Rh9La3B2As (P-3m1, No. 164)
functional: r²SCAN
perceptual lightness L*: 76
a*: 1
CIELAB b*: 2
C* (CIELAB color): 3

Mo5WTa6 (Immm, No. 71)
functional: r²SCAN
perceptual lightness L*: 76
a*: 3
CIELAB b*: 1
C* (CIELAB color): 3

Hf2CuIn (I4/mmm)
functional: r²SCAN
perceptual lightness L*: 74
a*: 5
CIELAB b*: 5
C* (CIELAB color): 7

GaZnV2 (P4/mmm, No. 123)
functional: r²SCAN
perceptual lightness L*: 78
a*: 2
CIELAB b*: -4
C* (CIELAB color): 4

Mn2Pt8P (P4/mmm)
functional: r²SCAN
perceptual lightness L*: 81
a*: 2
CIELAB b*: -2
C* (CIELAB color): 3

GaPd4Ba2Ge3 (P-4m2, No. 115)
functional: r²SCAN
perceptual lightness L*: 84
a*: -6
CIELAB b*: 19
C* (CIELAB color): 20

Ni2YLa (Amm2, No. 38)
functional: r²SCAN
perceptual lightness L*: 79
a*: -1
CIELAB b*: 1
C* (CIELAB color): 1

Ga4Au2PdCa (R-3m, No. 166)
functional: r²SCAN
perceptual lightness L*: 89
a*: -3
CIELAB b*: 2
C* (CIELAB color): 3

Nd2Pd3Ge5 (Ibam)
functional: r²SCAN
perceptual lightness L*: 78
a*: 1
CIELAB b*: 3
C* (CIELAB color): 3

Pd3SrO6 (Cmmm, No. 65)
functional: r²SCAN
perceptual lightness L*: 71
a*: -3
CIELAB b*: 1
C* (CIELAB color): 3

SrBa3Te2O9 (P-3m1, No. 164)
functional: r²SCAN
perceptual lightness L*: 36
a*: 21
CIELAB b*: 5
C* (CIELAB color): 21

GaZn7Ag3 (P3m1, No. 156)
functional: r²SCAN
perceptual lightness L*: 92
a*: 0.00
CIELAB b*: -1
C* (CIELAB color): 1

CrZrB (P4/nmm, No. 129)
functional: r²SCAN
perceptual lightness L*: 81
a*: 3
CIELAB b*: 5
C* (CIELAB color): 5

Ca2NiO3Br (P4/nmm)
functional: r2SCAN+U+rVV10
perceptual lightness L*: 40
a*: 2
CIELAB b*: -10
C* (CIELAB color): 10

Ga4Pd3Ca2 (Cmce, No. 64)
functional: r²SCAN
perceptual lightness L*: 84
a*: 1
CIELAB b*: 9
C* (CIELAB color): 9

Pt2PdMg6 (P-3m1, No. 164)
functional: r²SCAN
perceptual lightness L*: 81
a*: 5
CIELAB b*: 0.00
C* (CIELAB color): 5

PbCuLa (P63/mmc, No. 194)
functional: r²SCAN
perceptual lightness L*: 72
a*: -1
CIELAB b*: 2
C* (CIELAB color): 3

Nb2Ni9Au (P4/mmm)
functional: r²SCAN
perceptual lightness L*: 84
a*: 1
CIELAB b*: -1
C* (CIELAB color): 2

GaZn4Ti5 (P4/mmm, No. 123)
functional: r²SCAN
perceptual lightness L*: 76
a*: 1
CIELAB b*: 1
C* (CIELAB color): 2

RhNi2Mn (I-4m2, No. 119)
functional: r²SCAN
perceptual lightness L*: 85
a*: 0.00
CIELAB b*: 0.00
C* (CIELAB color): 0.00

In3CuY2 (P3m1, No. 156)
functional: r²SCAN
perceptual lightness L*: 78
a*: 2
CIELAB b*: 4
C* (CIELAB color): 4

AuPdSc2 (P4/mmm, No. 123)
functional: r²SCAN
perceptual lightness L*: 67
a*: 10
CIELAB b*: 24
C* (CIELAB color): 26

Sn4ZnPd3La2 (P-4m2, No. 115)
functional: r²SCAN
perceptual lightness L*: 76
a*: 2
CIELAB b*: 5
C* (CIELAB color): 5

Sr2Ni2Zn (C2/c)
functional: r²SCAN
perceptual lightness L*: 78
a*: 2
CIELAB b*: 5
C* (CIELAB color): 6